{"formula": "ordered Ta0.5Nb0.5Mo4", "sg": "Cmmm, No. 65", "case": "+2% (001) biaxial strain", "xc": "r2SCAN meta-GGA", "average in-plane stress (tensile positive) [GPa]": 7.096}
{"formula": "PtSnTiS6", "sg": "R3, No. 146", "case": "+2.4% (0001) biaxial strain", "xc": "DFT-LDA", "average in-plane stress (tensile positive) [GPa]": 2.611}
{"formula": "Li2GeSe3", "sg": "Imm2", "case": "-1% biaxial strain in the (001) plane", "xc": "TM", "average in-plane stress (tensile positive) [GPa]": -0.518}
{"formula": "orthorhombic Sb2Se3", "sg": "Pnma, No. 62", "case": "-1% (010) biaxial strain", "xc": "r²SCAN+D3(BJ)", "average in-plane stress (tensile positive) [GPa]": -0.466}
{"formula": "IrPtSn4", "sg": "P4/mmm", "case": "+1.6% biaxial strain in the (001) plane", "xc": "SG4", "average in-plane stress (tensile positive) [GPa]": 2.942}
{"formula": "In4N2PSb", "sg": "P3m1, No. 156", "case": "-3% (0001) biaxial strain, out-of-plane dimension fixed", "xc": "HSEsol", "average in-plane stress (tensile positive) [GPa]": -6.218}
{"formula": "MoV2TiO6", "sg": "R3, No. 146", "case": "-1.2% (11-20) biaxial strain", "xc": "r2SCAN meta-GGA", "remark": "doubtful", "average in-plane stress (tensile positive) [GPa]": -2.665}
{"formula": "PdNiPt8", "sg": "P4/m, No. 83", "case": "+1.6% (001) biaxial strain, out-of-plane dimension fixed", "xc": "r2SCAN meta-GGA", "average in-plane stress (tensile positive) [GPa]": 7.660}
{"formula": "Cu2SiO4", "sg": "I-42d, No. 122", "case": "+1.6% (001) biaxial strain", "xc": "r2SCAN meta-GGA", "remark": "doubtful: two programs disagree under PBEsol", "average in-plane stress (tensile positive) [GPa]": 0.347}
{"formula": "WSe3", "sg": "Pm-3m, No. 221", "case": "+2.4% (001) biaxial strain", "xc": "r2SCAN meta-GGA", "average in-plane stress (tensile positive) [GPa]": 3.622}
{"formula": "ordered Cd0.25Zn0.75O", "sg": "R3m, No. 160", "case": "-2.4% (11-20) biaxial strain", "xc": "GGA-PBEsol", "average in-plane stress (tensile positive) [GPa]": -4.057}
{"formula": "Bi3Zn4Ba2P", "sg": "C222, No. 21", "case": "+1.5% (001) biaxial strain", "xc": "r2SCAN meta-GGA", "average in-plane stress (tensile positive) [GPa]": 1.346}